Computed values

When a neutral Fe vacancy in Bi5Fe2O12 in C2/m (Fe-rich) is calculated with r²SCAN+U (remark: Another defect let the crystal relax to a form that is 2 meV per atom lower, so the crystal is unstable at 0 K), the defect formation enthalpy ΔHf is 5.74 eV.

When a neutral vacant tin site in C1 Sn1 Ti3 in #63 (Sn-rich) is calculated with DFT (r2SCAN), the defect formation enthalpy ΔHf is 3.16 eV.